{"formula": "L11 NiCu", "sg": "R-3m", "case": "+1.5% uniaxial strain along [0001]", "xc": "PET-OMat-S (machine-learned potential)", "cell volume per atom [A^3/atom]": 11}